{"compound": "Y3AsS", "space_group": "P2_1/m, monoclinic", "system": "in the Sc3AsS lattice", "method": "DFT-HSE06", "calculated energy band gap [eV]": 0.00}
{"compound": "CrRuFe2", "space_group": "P4/mmm", "system": "+2.4% uniaxial strain along [110]", "method": "DFT-PBEsol", "remark": "doubtful", "volume [Å³/atom]": 11.5}